According to r2SCAN+rVV10, the (010) surface of α-MoO<sub>3</sub> with 0.8 HCl per nm² adsorbed on the clean surface (1.29 nm² surface cell) (remark: the slab may be too thin) has an average Bader charge on added Cl atoms coordinated to 1 H of -0.30 e and a mean Cl-H bond length for added chlorine bonded to 1 H of 1.283 Å. According to r2SCAN+rVV10, initially bare Nb(110), after adsorbing 13.0 I per nm² (0.92 nm² cell) (remark: a rebuilt layer, which a real surface needn't reach) has an average Bader charge on added I atoms coordinated to 3 Nb of -0.51 e and a mean I-Nb bond length for added iodine bonded to 3 Nb of 2.921 Å. At the r2SCAN+rVV10 level, HBr-covered tetragonal SrTiO<sub>3</sub>(001), TiO<sub>2</sub>-terminated, at 2.5 HBr per nm², starting from the bare surface (1.21 nm² surface cell) (remark: a rebuilt layer, which a real surface needn't reach) shows an average Bader charge on added Br atoms coordinated to 1 Ti of -0.61 e and a mean Br-Ti bond length for added bromine bonded to 1 Ti of 2.473 Å. According to r2SCAN+rVV10, Ge(110), each top Ge atom capped by one H, after adsorption of 2.2 HCl nm⁻² (1.36 nm² surface cell) (remark: a rebuilt layer, which a real surface needn't reach) has an average Bader charge on added Cl atoms coordinated to 1 Ge of -0.58 e and a mean Cl-Ge bond length for added chlorine bonded to 1 Ge of 2.203 Å. According to r2SCAN+rVV10, GaN(10-10) terminated by one OH per top Ga and one H per top N, loaded with 6.1 HF/nm² (0.99 nm² surface cell) (remark: a rebuilt layer, which a real surface needn't reach) has an average Bader charge on added F atoms coordinated to 1 Ga of -0.78 e and a mean F-Ga bond length for added fluorine bonded to 1 Ga of 1.835 Å.